compound; space group; system; functional; remark; result
α-cristobalite SiO2(101) with 4.9 single silanols per nm²; -; "reaction O-Hf(NEtMe)3* + NH3 → O-Hf(NH2)(NEtMe)2* + HNEtMe (co-reactant's ligand exchange; following O-H* + Hf(NEtMe)4 → O-Hf(NEtMe)3* + HNEtMe; the grafted Hf is bonded to one O and one OH of the surface), 1.63 nm² cell"; r2SCAN+rVV10; other bonds change too; "zero-point energy correction to the activation energy from the adsorbed state -0.06 eV; zero-point energy correction to the transition-state energy relative to the separated reactants 0.03 eV; ZPE(separated products) − ZPE(separated reactants) 0.20 eV"
Mo(110)-(2×1)-O (θ = 1/2, 3-fold hollow sites); -; Cl atom (bonded to 3 Mo of the surface) of reacted HCl (split into Cl (on Mo) and H (on Mo)), adsorbed at an areal density of 0.89/nm²; r2SCAN+rVV10; other products may be lower; "d_min(Cl_ads–Mo_surf) 2.49 Å; d_max(Cl–Mo) to the surface 2.61 Å; perpendicular height above the outermost heavy atom of the adsorbate-free substrate 0.8 Å"
Li2AuSn; F-43m; r2SCAN structure; r2SCAN + Boltzmann transport with a constant mean free path; this method missed its lab check; ordinary Hall effect (OHE) coefficient at 295 K (weak field, negative for electrons) 2.29 ×10⁻¹⁰ m³/C
Ge; Fd-3m; in uniaxial strain normal to (100), lateral lattice held; RPBE; -; "true tensile stress σ at ε = 1.2% 1.18 GPa; true tensile stress σ at ε = 3% 2.80 GPa; true tensile stress σ at ε = 6% 5.23 GPa; true tensile stress σ at ε = 9% 7.45 GPa; true tensile stress σ at ε = 12% 9.19 GPa; true tensile stress σ at ε = 15% 10.6 GPa"